Simulation summary

Compound  Symmetry  System  Functional  Remark  Isotropic ⁹¹Zr hyperfine coupling a [MHz]
monoclinic ZrO2  -  Ir_Zr, charge -2, spin 1/2, about C1 symmetry, nucleus: Zr with 7 O at 2.03 to 2.29 Å, 3.81 Å from the atom with the most spin  PBEsol on HSE06 geometries  hardly checked against measurements for such a metal; this charge is never the stable one; the isotropic part is numerically unsure by about 3 MHz; the isotropic part lacks core polarization  4.10
ordered Hf0.5Zr0.5O2  No. 7  Si_Hf-Ta_Hf complex, polar orthorhombic phase, Hf and Zr in alternate (001) planes, charge 0, spin 1/2, about C1 symmetry, nucleus: Zr with 7 O at 2.06 to 2.26 Å, 3.35 Å from the atom with the most spin  PBEsol on HSE06 geometries  hardly checked against measurements for such a metal; this charge is never the stable one; the isotropic part is numerically unsure by about 3 MHz; the isotropic part lacks core polarization  -2.50